compound	case	theory	ΔE_ZPE of the intrinsic activation barrier (adsorbed state → TS) [eV]	zero-point energy correction to the transition-state energy relative to the separated reactants [eV]	zero-point vibrational contribution to ΔE_ads in the pre-reaction state [eV]	zero-point vibrational contribution to the energy of reaction, with the separated reactants as the zero of energy and the product as the final state [eV]
stepped Si(001)-(2×1) with rebonded SB steps, H-terminated except at the reaction site	reaction AsH2C(CH3)3(g) → AsHC(CH3)3* + H* (dissociative adsorption) at two neighbouring rebonded atoms at a step's foot (bare Si and bare Si), cell cross-section 4.73 nm² parallel to the surface	r2SCAN+rVV10	-0.06	-0.03	0.02	0.02